Simulation summary

When neutral interstitial Se (Se_i) in ordered W0.25Mo0.75Se1.25Te0.75 [Pm] (calculated in a cell of 24 atoms) is calculated with r2SCAN+rVV10, the largest displacement of a host atom is 1.637 angstrom.

We ran r2SCAN meta-GGA on a neutral Ag interstitial in Ag3AsO4 [P-1] (32-atom cell) and found that its largest displacement of a host atom is 1.293 angstrom.

When a neutral H interstitial defect (H_i) in Ta4VCrC4 [R-3m] (calculated in a cell of 40 atoms) is calculated with r2SCAN meta-GGA, the largest displacement of a host atom is 0.027 angstrom.

We ran r2SCAN meta-GGA on neutral interstitial Ti (Ti_i) in TiNi3Si4 [Pm] (calculated in a cell of 32 atoms) (remark: doubtful: a label or description may not fit the structure that was computed) and found that its largest displacement of a host atom is 2.326 angstrom.

When neutral interstitial Co (Co_i) in SrCoSeO6 [P312] (calculated in a cell of 27 atoms) is calculated with r2SCAN meta-GGA, the largest displacement of a host atom is 0.235 angstrom.

When a neutral H interstitial defect (H_i) in Th3P4-type Th3Sb4 (calculated in a cell of 28 atoms) is calculated with r2SCAN meta-GGA, the largest displacement of a host atom is 0.261 angstrom.

We ran r2SCAN meta-GGA on a neutral Ag-on-Al antisite (Ag_Al) in Sc4Ag2ZnAl [R-3m] (calculated in a cell of 32 atoms) and found that its largest displacement of a host atom is 0.052 angstrom.

We ran r2SCAN meta-GGA on a neutral B interstitial in Ba6GaSb2 [P31m] (27-atom cell) and found that its largest displacement of a host atom is 0.388 angstrom.

We ran r2SCAN meta-GGA on a neutral Si interstitial in SnGe11Si2 [Cm] (42-atom cell) and found that its largest displacement of a host atom is 2.468 angstrom.

When neutral interstitial In (In_i) in Sr2Ag3InGa4 [P-4m2] (calculated in a cell of 30 atoms) is calculated with r2SCAN meta-GGA, the largest displacement of a host atom is 2.325 angstrom.

We ran r2SCAN meta-GGA on a neutral H interstitial defect (H_i) in Ba5InAl5 [P-6m2] (calculated in a cell of 33 atoms) and found that its largest displacement of a host atom is 0.164 angstrom.

We ran r2SCAN meta-GGA on a neutral H interstitial defect (H_i) in Cd3Hg3Se2Te4 [P1] (calculated in a cell of 24 atoms) and found that its largest displacement of a host atom is 0.629 angstrom.

When neutral interstitial Se (Se_i) in CdZn2S2Se [Cm] (calculated in a cell of 36 atoms) is calculated with r2SCAN meta-GGA, the largest displacement of a host atom is 1.380 angstrom.

We ran r2SCAN+D3(BJ) on neutral interstitial Te (Te_i) in ordered PtS0.8Se0.6Te0.6 [P3m1] (calculated in a cell of 45 atoms) (remark: doubtful: the cell, or its vacuum, may be too small for this result) and found that its largest displacement of a host atom is 0.959 angstrom.

We ran r2SCAN meta-GGA on neutral interstitial Zr (Zr_i) in Zr5In3 [P63/mcm] (calculated in a cell of 32 atoms) (remark: doubtful: the result may have an error that comes from the set-up or the analysis) and found that its largest displacement of a host atom is 1.925 angstrom.

We ran r2SCAN meta-GGA on a neutral Sb interstitial in In3Al4AsSb6 [R3m] (42-atom cell) and found that its largest displacement of a host atom is 2.459 angstrom.